DFT results

compound & symmetry & system & theory & remark & result & experimental value \\
\hline
K$_2$Na$_2$Mg$_3$H$_{10}$ & I4/mmm & ion: Na, by: vacancy & the learned potential PET-MAD (on structures that it relaxed and DFT didn't) & - & migration barrier for Na by vacancies, by a learned potential 0.28 eV & - \\
Sb$_2$Se$_3$ (antimony selenide) & P2$_1$/c & H interstitial (H$_\text{i}$) & the study of a defect (r2SCAN+rVV10, against HSE06's band edges) & - & defect's formation energy in mid-gap, under the growth that favours it 1.04 eV & - \\
BaMgBiF & P4/nmm & - & DFT-r2SCAN & - & net moment 0.00 μB per atom & - \\
Cs3TlCl4 & Im-3m & - & DD-RSH-CAM with spin-orbit coupling & - & calculated excess of the least direct gap over the band gap by DD-RSH-CAM 0.00 eV & - \\
H3CO–Si(O)(O)–Si–NH2 dimers at +1.5% strain & - & - & DFT-PBE & - & strain and crowding energy 0.65 eV per dimer; ionisation energy 3.77 eV & - \\
Ru/Co$_2$/Re$_1$/Ag$_1$ stack under +1% strain & - & - & DFT-PBEsol & - & strain energy of magnet and cap 1.50 J/m² & - \\
Y$_2$RuGa (102) surface & P4/mmm & - & r2SCAN+rVV10 & - & work function 3.37 eV & - \\
Pb$_5$Sn$_4$Te$_{10}$ (20$\bar{3}$) surface & C2/m & - & DFT-r2SCAN & - & surface energy 0.26 J/m² & - \\
RbNaMg$_2$H$_6$ & Fm$\bar{3}$m & - & DFT-HSE06 & - & calculated least direct gap 4.08 eV & - \\
Ce$_2$N$_2$Te (001) surface & I4/mmm & alternative slab cut & DFT-r2SCAN & may be polar & surface energy 1.36 J/m² & - \\
GaHf$_{11}$N$_{12}$ & P$\bar{6}$m2 & compare: mixture & RPBE & - & volume in RPBE 12.43 Å³ per atom; formation energy in RPBE -1.361 eV per atom & - \\
BeAl$_2$O$_4$ (beryllium aluminate) & P$\bar{3}$m1 & (01$\bar{1}$1)-oriented surface & DFT-r2SCAN & may be polar & surface energy 2.19 J/m² & - \\
ThCoSn & Pnma & - & DFT-r2SCAN & - & net moment 0.33 μB per atom & - \\
Si: the Si(001) surface with 1 Cl, 1 P and 4 H added, structure d32396 & - & - & DFT-r2SCAN & - & energy from the start -1.28 eV & - \\
CaAcSi & P6$_3$/mmc & - & DFT-r2SCAN & - & density 5.52 g/cm³; energy above competing phases 195 meV/atom; cohesive energy 3.81 eV/atom; states at Fermi level 0.63 per eV per atom & - \\
NiPt$_2$Zn & P4/mmm & - & DFT-r2SCAN & - & energy of formation -0.36 eV per atom & - \\
Th$_7$Pt$_3$ & P6$_3$mc & - & r2SCAN+rVV10 & - & volume 27.9 Å³ per atom & - \\
Au$_2$InGa$_2$Sn & Fmm2 & - & r2SCAN+rVV10 & - & energy of formation -0.04 eV per atom & - \\
Nb$_2$HSe$_4$ & Pmma & - & DFT-r2SCAN & - & volume 20.3 Å³ per atom & - \\
ScNiAl$_2$ & Cmcm & - & DFT-r2SCAN & - & energy of formation -0.69 eV per atom & - \\
Zn4In3Al5Se16 & P-4 & - & r2SCAN+rVV10 & - & volume 25.0 Å³ per atom & - \\
NiCuAl$_2$ & Fm$\bar{3}$m & - & DFT-r2SCAN & - & density 5.97 g/cm³; energy above competing phases 24 meV/atom; cohesive energy 4.40 eV/atom; states at Fermi level 0.22 per eV per atom & - \\
HfO2: monoclinic HfO2 with 2 Al added, and 2 Hf and 1 O removed, structure 9b6ef9 & - & - & our DFT code (PBEsol) & - & energy from the start 0.28 eV & - \\
YBi2O4I & P4/mmm & - & DFT-HSE06 & - & calculated band gap 2.29 eV & - \\
SnIBr (tin(II) bromide iodide) & Pnma & - & DFT-r2SCAN & - & volume 36.8 Å³ per atom & - \\
NaAlH$_4$ (sodium alanate) & I4$_1$/a & - & DFT-r2SCAN & - & density 1.32 g/cm³; energy above competing phases -14 meV/atom; cohesive energy 2.54 eV/atom & density = 1.24 g/cm³ (298 K) \\
GaAs doped to 10^15.4 cm⁻³ with zinc, grown at 600 °C in 10^−1 bar of hydrogen with the anion chemical potential a fraction 0.5 of the way from the anion-poor to the anion-rich limit, and subsequently annealed at 450 °C & - & - & VASP (PBEsol) & - & log10 of the holes per cm³ 16.42; acceptor level 0.0212 eV; supersaturation -1.29 eV & - \\
PtCu$_8$ & I4/mmm & - & DFT-r2SCAN & - & energy of formation -0.07 eV per atom & - \\
La$_3$Ni$_4$Si$_4$ (001) surface & I4/mmm & nonmagnetic calculation & r2SCAN+rVV10 & - & surface energy 0.58 J/m² & - \\
YPdPo & F-43m & - & r2SCAN+rVV10 & - & net moment 0.00 μB per atom & - \\
SiO$_2$(0.7 nm)/HfO$_2$(2.5 nm)/MoC structure whose capping and contact planes respectively contain 2 Sc and 1 Nb & - & - & DFT-PBE & - & work of separation 4.90 J/m² & - \\
LaPdSbO$_6$ & P312 & - & r2SCAN+rVV10 & - & energy of formation -1.96 eV per atom & - \\